Calculated properties

vacancy-ordered double perovskite Cs2TeBr6 (Fm-3m), on the r2SCAN+rVV10 structure by CAM-B3LYP => calculated min. direct gap 5.23 eV
LiCu3TiS4 (P-43m) by PBEsol => cell volume per atom 17.7 Å3/atom